Task: estimate the DFT-r2SCAN result for an O atom (bonded to 1 In, 1 Ga and 1 Zn; 3.43 Å from the defect) at an O vacancy holding one H (charge +1; as H on metal; the missing O was bonded to 1 In, 1 Ga and 2 Zn; nearest metals Ga at 1.9 Å, Zn at 2.0 Å, In at 2.1 Å, Zn at 2.6 Å and Ga at 3.5 Å) in non-crystalline InGaZnO4 formed by cooling at 270 kelvin per picosecond (remark: such values missed their lab check; a learned potential made the glass).
Answer: quadrupole coupling C_Q of ¹⁷O 5.60 MHz and field-gradient asymmetry η 0.30